Relaxed structures from a DFT study of the etch step (*Si)SiH3 + *Si-H → *Si-*Si + SiH4(g) (SiH4 leaving, with a neighbour's H; once the site has reacted with 2 H2) on Si(110), with one H on each top Si atom

They can include metastable forms, forms that only their symmetry keeps from distorting, and reference structures, such as a clean host or a free molecule. Many lattices were held, and may come from another functional. Learned potentials proposed many of the starting structures, and made any amorphous part.

A slab (28 H and 60 Si atoms), relaxed in r2SCAN+rVV10 with the first 24 atoms held:
88
Lattice="11.531 0 0 0 10.8715 0 0 0 25" pbc="T T F"
H 0 0.874 6
H 3.844 0.874 6
H 7.687 0.874 6
H 1.922 3.203 6
H 5.766 3.203 6
H 9.609 3.203 6
H 0 6.309 6
H 3.844 6.309 6
H 7.687 6.309 6
H 1.922 8.639 6
H 5.766 8.639 6
H 9.609 8.639 6
Si 0 0 7.214
Si 3.844 0 7.214
Si 7.687 0 7.214
Si 1.922 4.077 7.214
Si 5.766 4.077 7.214
Si 9.609 4.077 7.214
Si 0 5.436 7.214
Si 3.844 5.436 7.214
Si 7.687 5.436 7.214
Si 1.922 9.513 7.214
Si 5.766 9.513 7.214
Si 9.609 9.513 7.214
Si 0 1.382 9.107
Si 3.85 1.365 9.125
Si 7.681 1.363 9.126
Si 1.931 2.719 9.121
Si 9.6 2.719 9.121
Si 0.001 6.787 9.118
Si 3.849 6.785 9.137
Si 7.68 6.791 9.128
Si 1.92 8.144 9.118
Si 9.613 8.143 9.114
Si 5.763 8.15 9.123
Si 5.766 2.735 9.17
Si 0 0.043 11.02
Si 1.931 4.068 11.042
Si 9.595 4.072 11.039
Si 0 5.405 11.017
Si 1.898 9.535 11.005
Si 5.761 9.518 11.03
Si 9.636 9.532 10.999
Si 3.833 10.861 11.026
Si 7.697 10.852 11.023
Si 5.769 4.075 11.144
Si 3.845 5.43 11.07
Si 7.685 5.438 11.054
Si 11.52 1.408 12.941
Si 0.006 6.766 12.912
Si 3.822 6.846 12.939
Si 7.712 6.868 12.908
Si 1.884 8.166 12.895
Si 9.656 8.162 12.885
Si 3.824 1.301 12.968
Si 7.699 1.284 12.966
Si 5.767 2.629 13.043
Si 1.946 2.722 12.967
Si 9.569 2.722 12.961
Si 5.758 8.176 12.951
Si 11.507 0.028 14.817
Si 11.525 5.41 14.825
Si 1.837 9.5 14.81
Si 9.663 9.469 14.812
Si 1.931 4.099 14.87
Si 9.586 4.116 14.852
Si 7.9 5.734 14.928
Si 5.746 9.492 14.893
Si 3.773 10.781 14.873
Si 7.729 10.756 14.875
Si 3.479 5.846 15.025
H 6.56 5.212 15.275
Si 5.88 2.826 15.386
H 5.663 1.393 15.685
H 4.737 5.592 15.753
H 2.768 6.87 15.835
H 7.215 3.11 15.949
H 11.525 6.29 16.033
H 8.245 6.715 15.995
H 9.751 8.607 16.026
H 3.618 0.736 16.104
H 7.878 0.702 16.111
H 11.506 0.864 16.056
H 1.937 3.256 16.103
H 9.596 3.286 16.093
H 4.819 3.541 16.123
H 5.738 8.566 16.067
H 1.731 8.682 16.05

A slab (28 H and 60 Si atoms), relaxed in r2SCAN+rVV10 with the first 24 atoms held:
88
Lattice="11.531 0 0 0 10.8715 0 0 0 25" pbc="T T F"
H 0 0.874 6
H 3.844 0.874 6
H 7.687 0.874 6
H 1.922 3.203 6
H 5.766 3.203 6
H 9.609 3.203 6
H 0 6.309 6
H 3.844 6.309 6
H 7.687 6.309 6
H 1.922 8.639 6
H 5.766 8.639 6
H 9.609 8.639 6
Si 0 0 7.214
Si 3.844 0 7.214
Si 7.687 0 7.214
Si 1.922 4.077 7.214
Si 5.766 4.077 7.214
Si 9.609 4.077 7.214
Si 0 5.436 7.214
Si 3.844 5.436 7.214
Si 7.687 5.436 7.214
Si 1.922 9.513 7.214
Si 5.766 9.513 7.214
Si 9.609 9.513 7.214
Si 3.851 1.36 9.127
Si 7.677 1.36 9.125
Si 11.526 1.363 9.123
Si 1.924 2.715 9.128
Si 5.762 2.729 9.134
Si 9.601 2.715 9.123
Si 0.006 6.801 9.123
Si 3.847 6.789 9.132
Si 7.685 6.796 9.126
Si 9.609 8.149 9.127
Si 1.932 8.156 9.128
Si 5.763 8.152 9.126
Si 1.931 4.082 11.044
Si 9.61 4.084 11.036
Si 0.005 5.433 11.033
Si 3.869 5.415 11.042
Si 7.657 5.399 11.018
Si 1.934 9.538 11.03
Si 5.761 9.524 11.034
Si 9.593 9.514 11.039
Si 11.529 10.862 11.032
Si 3.857 0.037 11.07
Si 7.68 0.012 11.051
Si 5.761 4.009 11.105
Si 0.026 1.36 12.934
Si 7.604 1.41 12.938
Si 1.968 2.697 12.942
Si 9.6 2.658 12.903
Si 3.82 6.815 12.933
Si 7.628 6.81 12.897
Si 11.528 6.804 12.942
Si 1.908 8.185 12.944
Si 3.967 1.446 12.965
Si 5.727 8.187 12.974
Si 9.598 8.151 12.971
Si 5.814 2.924 13.193
Si -0.001 0.007 14.844
Si 3.85 0.039 14.846
Si 7.682 0.026 14.835
Si 9.696 3.993 14.812
Si 1.917 4.058 14.847
Si 0.02 5.416 14.832
Si 8.015 5.578 14.847
Si 3.61 5.65 14.947
Si 9.599 9.549 14.861
Si 1.93 9.559 14.851
Si 5.762 9.552 14.882
H 4.88 5.006 15.358
H 6.731 4.72 15.522
H 8.154 6.483 16.032
H 3.278 6.617 16.036
H 3.849 0.877 16.087
H 7.684 0.885 16.063
H 11.517 0.88 16.059
H 1.91 3.237 16.096
H 9.639 3.217 16.086
H 11.5 6.247 16.075
H 1.92 8.707 16.078
H 5.768 8.663 16.088
H 9.61 8.701 16.093
H 5.536 3.475 17.118
Si 6.441 4.642 17.074
H 5.862 5.908 17.555
H 7.746 4.354 17.704

A slab (28 H and 60 Si atoms), relaxed in r2SCAN+rVV10 with the first 24 atoms held:
88
Lattice="11.531 0 0 0 10.8715 0 0 0 25" pbc="T T F"
H 0 0.874 6
H 3.844 0.874 6
H 7.687 0.874 6
H 1.922 3.203 6
H 5.766 3.203 6
H 9.609 3.203 6
H 0 6.309 6
H 3.844 6.309 6
H 7.687 6.309 6
H 1.922 8.639 6
H 5.766 8.639 6
H 9.609 8.639 6
Si 0 0 7.214
Si 3.844 0 7.214
Si 7.687 0 7.214
Si 1.922 4.077 7.214
Si 5.766 4.077 7.214
Si 9.609 4.077 7.214
Si 0 5.436 7.214
Si 3.844 5.436 7.214
Si 7.687 5.436 7.214
Si 1.922 9.513 7.214
Si 5.766 9.513 7.214
Si 9.609 9.513 7.214
Si 11.522 1.342 9.133
Si 3.838 1.352 9.143
Si 7.677 1.35 9.124
Si 1.914 2.71 9.133
Si 5.755 2.705 9.115
Si 9.604 2.704 9.112
Si 0.018 6.809 9.128
Si 3.846 6.787 9.137
Si 7.692 6.826 9.088
Si 1.95 8.175 9.144
Si 5.751 8.162 9.133
Si 9.62 8.156 9.122
Si 1.917 4.074 11.049
Si 5.788 4.083 11.005
Si 9.604 4.072 11.012
Si 7.684 5.45 10.959
Si 11.523 5.429 11.029
Si 7.664 10.842 11.028
Si 11.522 10.823 11.037
Si 3.883 0.098 11.143
Si 3.844 5.423 11.06
Si 1.953 9.544 11.075
Si 5.735 9.505 11.071
Si 9.573 9.469 11.067
Si 0.063 1.314 12.93
Si 7.726 1.343 12.918
Si 9.675 2.635 12.873
Si 1.936 2.743 12.989
Si 7.555 6.666 12.954
Si 3.776 6.774 12.993
Si 11.457 6.776 12.95
Si 1.864 8.142 12.964
Si 5.707 8.127 12.991
Si 9.504 8.061 12.977
Si 3.98 1.557 13.091
Si 6.013 2.957 13.051
Si 7.225 4.754 14.358
Si 9.402 3.956 14.76
Si 11.256 5.4 14.842
Si 1.92 9.542 14.844
Si 9.589 9.476 14.847
Si 11.506 10.835 14.842
Si 7.701 10.856 14.838
Si 3.846 0.026 14.879
Si 1.665 4.095 14.89
Si 5.761 9.535 14.883
Si 3.466 5.576 14.997
H 4.63 4.75 15.384
H 6.627 5.135 15.663
H 5.722 2.534 16.038
H 9.435 3.102 15.986
H 11.467 0.836 16.055
H 7.753 0.852 16.053
H 1.711 3.221 16.102
H 11.239 6.259 16.065
H 3.253 6.573 16.084
H 9.587 8.647 16.091
H 1.955 8.712 16.085
H 5.768 8.68 16.11
H 3.771 0.778 16.168
Si 5.698 2.531 17.519
H 5.73 1.134 18.009
H 4.458 3.197 17.983
H 6.885 3.263 18.022
